DFT results

AgInP2Se6 (P-31c), n-type carriers | HSE06 + SOC | Seebeck coefficient at 600 K (doping 1e+18 per cm³): -388 μV/K | Seebeck coefficient at 600 K (doping 1e+19 per cm³): -200 μV/K | Seebeck coefficient at 600 K (doping 1e+20 per cm³): -70 μV/K